r²SCAN+rVV10 + spin-orbit coupling predicts that the In adatom defect in free-standing monolayer InSe (remark: a shallow level, mostly set by the cell's size; depends on the cell's size; such values missed their lab check) has a (+/0) CTL above the VBM of 1.69 eV, a donor ionization energy (+/0) of 0.35 eV and a Fermi-level position of the +1/0 charge-state transition, with the vacuum level as zero of -4.55 eV.
r²SCAN+rVV10 gives Ni on S's site in free-standing monolayer 2H-WS2 (remark: such values missed their lab check) a (+/0) CTL above the VBM of -0.28 eV, a donor ionization energy (+/0) of 2.26 eV, a Fermi-level position of the +1/0 charge-state transition, with the vacuum level as zero of -6.24 eV, an acceptor ionization energy (0/-) of 1.94 eV, a (0/-) CTL below the CBM of 0.03 eV and a Fermi-level position of the 0/-1 charge-state transition, with the vacuum level as zero of -4.01 eV.
G₀W₀@r²SCAN + r²SCAN relaxation energies gives a Cr_Zn center in rhombohedral zinc indium gallium oxide (ZnInGaO4) (space group R3m) (remark: less sure for a partly filled d or f shell; an unsure finite-size correction; the carriers may be the host's own; a charge may not be stable; the host's gap may be too narrow; not converged with the cell's size; not checked against measurements) a (4+/3+) CTL above the VBM of 0.51 eV.
DD-PBE0 on r²SCAN geometries predicts that interstitial Cu in amorphous La2O3 (average of the lowest-energy sites of the cells) (remark: not checked against measurements; a learned potential made the glass) has a (2+/+) CTL above the VBM of 1.45 eV.
r²SCAN with HSE06 band edges predicts that interstitial As in Si2CN4 (space group Aea2) (remark: a lower state may be missing; an unsure finite-size correction; the host's gap may be too narrow) has a (3+/2+) CTL above the VBM of 0.68 eV, a (3+/2+) CTL below the CBM of 5.10 eV, a (2+/+) CTL above the VBM of 1.29 eV and a (2+/+) CTL below the CBM of 4.48 eV.
r²SCAN with HSE06 band edges predicts that a Mg_i center in zinc blende BP (remark: a lower state may be missing) has a (2+/+) CTL above the VBM of 1.65 eV and a (2+/+) CTL below the CBM of 0.31 eV.
hybrid DFT (HSE06) gives interstitial H in ZnTe (space group F-43m) (in its lowest form at each charge) (remark: not checked against measurements) a (+/-) CTL above the VBM of 1.18 eV, a ∂(ε(+1/-1) − E_VBM)/∂P of -45 meV/GPa and a pressure dependence of the (+1/-1) level depth below EC, d(EC − ET)/dP of 155 meV/GPa.
rev-vdW-DF2 predicts that Re on W's site beside a vacancy of Se in free-standing monolayer 2H-WSe2 (remark: such values missed their lab check) has a (+/0) CTL above the VBM of 0.30 eV, a donor ionization energy (+/0) of 1.30 eV, a Fermi-level position of the +1/0 charge-state transition, with the vacuum level as zero of -5.02 eV, an acceptor ionization energy (0/-) of 1.27 eV, a (0/-) CTL below the CBM of 0.33 eV and a Fermi-level position of the 0/-1 charge-state transition, with the vacuum level as zero of -4.04 eV.
r²SCAN with HSE06 band edges gives a Ni_B center in zinc blende BN (remark: less sure for a partly filled d or f shell; the host's gap may be too narrow; this method missed its lab check) a (+/0) CTL above the VBM of 0.82 eV, a donor ionization energy (+/0) of 4.97 eV, an acceptor ionization energy (0/-) of 3.15 eV, a (0/-) CTL below the CBM of 2.64 eV, a (-/2-) CTL above the VBM of 5.16 eV and a (-/2-) CTL below the CBM of 0.63 eV.
hybrid DFT (HSE06) predicts that Zn on Si's site next to interstitial Cu in diamond cubic Si (space group Fd-3m) (in its lowest form at each charge) (remark: the spin is unsure) has a (+/0) CTL above the VBM of 0.07 eV, a ∂(ε(+1/0) − E_VBM)/∂P of -5 meV/GPa and a pressure dependence of the (+1/0) level depth below EC, d(EC − ET)/dP of -13 meV/GPa.
hybrid DFT (HSE06) predicts that the H_i–O_i complex in monoclinic hafnium zirconium oxide (HfZrO4) (space group Pc) (chemically ordered alloy, most stable configuration at every charge state) (remark: not checked against measurements) has a (-/3-) CTL above the VBM of 4.22 eV, a ∂(ε(-1/-3) − E_VBM)/∂P of 5 meV/GPa and a pressure dependence of the (-1/-3) level depth below EC, d(EC − ET)/dP of 6 meV/GPa.
Measurements on Ga2O3 (β, C2/m) find a defect level above the valence band of 1.05 eV (for Mg, acceptor, peak specific to Mg doping, approximate, PICTS). DD-RSH-CAM predicts that Mg on Ga's site in beta-Ga2O3 (space group C2/m) (on the 4i site with 6 O neighbours at a mean 2.00 Å) (remark: a lower state may be missing; the host's gap may be too wide; this method missed its lab check) has an acceptor ionization energy (0/-) of 2.15 eV and a (0/-) CTL below the CBM of 3.60 eV.
r²SCAN+rVV10 gives substitutional O2 on the S site in freestanding single-layer 1T-HfS2 (remark: a shallow level, mostly set by the cell's size; depends on the cell's size; one charge is never the lowest in HSE06 (negative U); such values missed their lab check) a (-/2-) CTL above the VBM of 0.62 eV, a (-/2-) CTL below the CBM of 1.00 eV and a Fermi-level position of the -1/-2 charge-state transition, with the vacuum level as zero of -6.09 eV.
hybrid DFT (HSE06) gives Mo_N (inner site) in free-standing monolayer MoSi2N4 (remark: such values missed their lab check) a (-/2-) CTL above the VBM of 2.77 eV, a (-/2-) CTL below the CBM of -0.49 eV and a Fermi-level position of the -1/-2 charge-state transition, with the vacuum level as zero of -3.02 eV.
DD-r²SCAN predicts that a Rh_Zr center in monoclinic ZrO2 (total magnetic moment 1 μB for q = -4 and 0 μB for q = -5, metastable configuration at q = -5) (remark: one charge is never the lowest (negative U); it has rearranged away from the named sites) has a (4-/5-) CTL above the VBM of 5.59 eV and a (4-/5-) CTL below the CBM of 0.42 eV.
DFT (r2SCAN) predicts that a V_O center in rhombohedral LaAlO3 (space group R-3c) (most stable geometry for each charge state) (remark: not checked against measurements) has a (+/0) CTL above the VBM of 3.18 eV.
DD-RSH-CAM + a hydrogenic model with r²SCAN's band mass predicts that a N_i center in alpha-SnO (remark: an unsure finite-size correction; a lower state may be missing; the host's gap may be too wide; this method missed its lab check) has an acceptor ionization energy (0/-) of 0.11 eV and a (0/-) CTL below the CBM of 0.39 eV.
dielectric-dependent range-separated hybrid r²SCAN predicts that an interstitial Mo atom inside a free-standing 2H-MoS2 monolayer at −2% biaxial strain (remark: the same atoms are lower as another defect; such values missed their lab check) has a (+/0) CTL above the VBM of 0.55 eV, a donor ionization energy (+/0) of 2.46 eV, a Fermi-level position of the +1/0 charge-state transition, with the vacuum level as zero of -6.02 eV, an acceptor ionization energy (0/-) of 2.56 eV, a (0/-) CTL below the CBM of 0.45 eV and a Fermi-level position of the 0/-1 charge-state transition, with the vacuum level as zero of -4.01 eV.
hybrid DFT (HSE06) gives a Ga_C center in cubic C (space group Fd-3m) (remark: a charge may not be stable; the host's gap may be too narrow; not checked against measurements) a (+/0) CTL above the VBM of 0.10 eV and a donor ionization energy (+/0) of 5.20 eV.
dielectric-dependent range-separated hybrid r²SCAN gives substitutional defect Cl_Se in an unsupported 1T-SnSe2 sheet one monolayer thick (remark: a shallow level, mostly set by the cell's size; depends on the cell's size; such values missed their lab check) a (+/0) CTL above the VBM of 1.61 eV, a donor ionization energy (+/0) of 0.75 eV and a Fermi-level position of the +1/0 charge-state transition, with the vacuum level as zero of -5.44 eV.
hybrid DFT (HSE06) gives a Cu_i center in CuAu-ordered GaAlAs2 (ordered alloy) (remark: a lower state may be missing; a less sure level; may be too deep; less sure for a partly filled d or f shell; this method missed its lab check) a (+/0) CTL above the VBM of 1.67 eV and a donor ionization energy (+/0) of 0.17 eV.
hybrid DFT (HSE06) gives a Si_N center in monoclinic scandium aluminum nitride (ScAl7N8) (space group Cm) (chemically ordered alloy, 2a site, 4 Al neighbors, mean bond length 1.94 Å) (remark: an unsure finite-size correction; the host's gap may be too narrow; not checked against measurements) a (5+/+) CTL above the VBM of 1.81 eV and a (5+/+) CTL below the CBM of 3.56 eV.
r²SCAN+rVV10 with HSE06 band edges predicts that a Cl_i center in cadmoselite (CdSe) (remark: a lower state may be missing; spin-orbit coupling matters here, and is left out; the guest may have taken a host atom's site) has a (+/-) CTL above the VBM of 0.79 eV and a (+/-) CTL below the CBM of 0.79 eV.
r²SCAN with HSE06 band edges predicts that Si on O's site in ferroelectric LiNbO3 (space group R3c) (remark: the host's gap is unsure) has a (4+/2+) CTL above the VBM of 4.12 eV and a (4+/2+) CTL below the CBM of 0.91 eV.
DFT (r2SCAN) predicts that a Sb_Si center in low quartz (SiO2) (total magnetic moment 1 μB for q = 0 and 0 μB for q = -1, metastable configuration at q = 0) (remark: this method missed its lab check) has an acceptor ionization energy (0/-) of 3.28 eV and a (0/-) CTL below the CBM of 3.33 eV.
DD-PBE0 on r²SCAN geometries predicts that an extra La atom in hydrogenated amorphous carbon (a-C:H) with 36% H (mean over cells' lowest sites) (remark: not checked against measurements; the glass is a bond-switching model) has a (+/0) CTL above the VBM of 1.89 eV.
r²SCAN+rVV10 predicts that Re substitution at Mo paired with a neighbouring H adatom, free-standing 2D 2H-MoTe2 (remark: the same atoms are lower as another defect; such values missed their lab check) has an acceptor ionization energy (0/-) of 1.11 eV, a (0/-) CTL below the CBM of 0.06 eV and a Fermi-level position of the 0/-1 charge-state transition, with the vacuum level as zero of -3.96 eV.
rev-vdW-DF2 gives a vacancy of S beside a vacancy of S across the layer in free-standing monolayer 1T-PtS2 (remark: an unsure charge correction; such values missed their lab check) a (2+/+) CTL above the VBM of -0.70 eV, a (2+/+) CTL below the CBM of 2.46 eV and a Fermi-level position of the +2/+1 charge-state transition, with the vacuum level as zero of -7.27 eV.
DD-r²SCAN predicts that the F_N–F_N complex in wurtzite GaN (most stable geometry for each charge state) (remark: the pair may not be bound; its two charges lie on unlike sites or axes; not checked against measurements) has a (4+/2+) CTL above the VBM of 1.53 eV, a ∂(ε(+4/+2) − E_VBM)/∂P of -14 meV/GPa and a pressure dependence of the (+4/+2) level depth below EC, d(EC − ET)/dP of 52 meV/GPa.
hybrid DFT (HSE06) gives Bi on P's site in GaAl3P4 (space group P-43m) (an ordered alloy) (remark: spin-orbit coupling matters here, and is left out) a (+/0) CTL above the VBM of 0.19 eV and a donor ionization energy (+/0) of 2.12 eV.
hybrid DFT (HSE06) predicts that a Ni_Hf center in m-HfO2 (most stable geometry for each charge state) (remark: the spin is unsure; not checked against measurements) has an acceptor ionization energy (0/-) of 1.00 eV, a ∂(ε(0/-1) − E_VBM)/∂P of -3 meV/GPa and a pressure dependence of the (0/-1) level depth below EC, d(EC − ET)/dP of 4 meV/GPa.
hybrid DFT (HSE06) predicts that an Ag_i center in β-Si3N4 (total magnetic moment 0 μB for q = +1 and 1 μB for q = 0) has a (+/0) CTL above the VBM of 4.49 eV and a donor ionization energy (+/0) of 1.28 eV.